Formula & Space group & System & Theory & Phonon frequency below which 50% of the heat is carried for a grain size of 100 nm [cm-1] & Phonon frequency below which 90% of the heat is carried for a grain size of 100 nm [cm-1] \\
\hline
Zn₂HfO₄ & C2/m, no. 12 & at T = 600 K & r²SCAN & 70 & 247 \\